Formula; Symmetry; System; Functional; Result
FrCuF3; I4/mcm; Au substituting for Cu, 1 in 6; r2SCAN; "cell length a 6.640 angstrom; lattice parameter c 8.031 angstrom; avg. dopant–NN distance (4 neighbors) 2.099 angstrom; per-atom volume change ΔV/V0 2.060 %"
radium beryllium phosphide (RaBe2P2); I4/mmm, no. 139; -; HSE06; "cell length a 3.780 angstrom; lattice parameter c 13.05 angstrom; density 5.450 g cm⁻³; mean nearest-neighbour (NN) spacing 2.474 angstrom; minimum interatomic distance 2.252 angstrom"